{"formula": "α-gallium nitride", "case": "Fe_Ga–Li_Ga complex, charge 0, spin 5/2, about C1 symmetry, nucleus: Ga with 4 N at 1.93 to 1.95 Å, 4.51 Å from the atom with the most spin", "xc": "PBEsol on HSE06 geometries", "remark": "the ground state is unsure; may be spin-contaminated; not a gapped ground state in this method", "⁶⁹Ga quadrupolar coupling constant C_Q [MHz]": 10.5, "site spin magnetisation (Voronoi-cell integration) [electrons]": 0.000}
{"formula": "beta-gallium oxide", "case": "Be_Ga–Mg_Ga complex, charge -1, spin 1/2, on the Ga site with 4 O at a mean 1.84 Å and the Ga site with 6 O at a mean 2.00 Å, about C1 symmetry, nucleus: Ga with 4 O at 1.81 to 1.91 Å, 1.91 Å from the atom with the most spin", "xc": "DD-PBE0 on HSE06 geometries", "⁶⁹Ga quadrupolar coupling constant C_Q [MHz]": 29.2, "site spin magnetisation (Voronoi-cell integration) [electrons]": -0.007}